Computed values

| compound | system | method | remark | initial-state part of the O 1s shift (relative to the substrate's own line) [eV] |
|---|---|---|---|---|
| hydroxylated hexagonal La2O3(0001), with 10.0 OH per nm² | surface O atom (bonded to H and 2 La; accepting an H bond from O; 0.2 Å above the adsorbate-free surface's top heavy atom) beside intact adsorbed HCOOH, coverage 0.83 per nm² | r2SCAN ΔSCF on r2SCAN+rVV10 geometries | its lab check passed, but had no case like this; one of several forms of this termination; the surface is metastable, as it has a lower form; the substrate's O line converged slowly; at best metastable, as a reacted form is lower; a bond of the surface opens | 0.99 |